First-principles data

Calculations on Nb<sub>2</sub>W<sub>2</sub>S<sub>4</sub>TeSe<sub>3</sub> in Pm with rVV10 yield a B<sub>0</sub> of 47 GPa.

With MACE-MPA-0 (machine-learned potential), we obtain for PbBa<sub>2</sub>GeO<sub>6</sub> in P2<sub>1</sub> a B<sub>0</sub> of 49 GPa.

Calculations on Cu2CdSnSe3Te in Cm with LDA yield a B<sub>0</sub> of 63 GPa.

Calculations on SrCaO2 in P4/nmm (2 + 2 superlattice) with PET-MAD-S 1.6 (machine-learned potential) yield a B<sub>0</sub> of 93 GPa.

Calculations on Sn<sub>2</sub>Be<sub>2</sub>P<sub>3</sub>Sb in C2 with PET-MAD-S 1.6 (machine-learned potential) yield a B<sub>0</sub> of 68 GPa.

Calculations on HgCd<sub>2</sub>STe<sub>2</sub> in Cm with PBEsol yield a B<sub>0</sub> of 47 GPa.

Calculations on Zn<sub>4</sub>BaGe<sub>2</sub>Si in P4/mmm with SevenNet-l3i5 (machine-learned potential) yield a B<sub>0</sub> of 51 GPa.

With PBEsol, we obtain for Cd<sub>2</sub>Mg<sub>2</sub>Se<sub>3</sub>S in P1 a B<sub>0</sub> of 24 GPa.

With PBEsol, we obtain for double perovskite Sr2AlTaO6 in Fm-3m a B<sub>0</sub> of 184 GPa.

With MACE-MPA-0 (machine-learned potential), we obtain for NbHf<sub>2</sub>VC<sub>4</sub> in Pmmm a B<sub>0</sub> of 272 GPa.

Calculations on Ta2NbAsSb2 in Amm2 with PBEsol yield a B<sub>0</sub> of 152 GPa.

Calculations on Mo<sub>2</sub>Ta in P4/mmm with EAM (force field) yield a B<sub>0</sub> of 235 GPa.